Formula  Space group  System  Theory  Remark  Result
beta-PbO  -  uniaxial [001] strain of +1.6%, laterally clamped  GLLB-SC  doubtful  hole mass (harmonic mean over directions) 4.585 m_e
CClN  I4mm  -  HSE06+D3(BJ)  doubtful  mean electron mass 1.00 m_e
Ba$_6$AlSnSb  P$\bar{6}$, hexagonal  -  PET-OMat-S (machine-learned potential)  -  lowest optical phonon at the zone centre (negative if imaginary) 42.99 cm⁻¹
Ni4Mn3Fe  I4/mmm  -  r2SCAN  doubtful: it relaxed to a cell whose proportions differ from the given one's by over 8%  net moment 2.27 μB/atom